Calculated properties

[r2SCAN with half a core hole] amorphous InGaZnO4 generated with a cooling rate of 270 K/ps, O atom (neighbours Zn at 1.91 Å (which has 4 O), In at 2.10 Å (5 O), Zn at 2.14 Å (5 O), In at 2.31 Å (5 O)), melt-quench model no. 7, without defects, 1 eV smearing, energy calibration from the experimental ZnO peak position (remark: such values missed their lab check; a learned potential made the glass): onset of the O K-edge absorption (where the cross-section reaches 0.25 Mb) = 531.03 eV, centroid of the O K-edge absorption (over 528 to 548 eV) = 538.70 eV, peak energy of the O K-edge absorption (1st of 2 peaks) = 535.7 eV, peak energy of the O K-edge absorption (2nd of 2 peaks) = 538.4 eV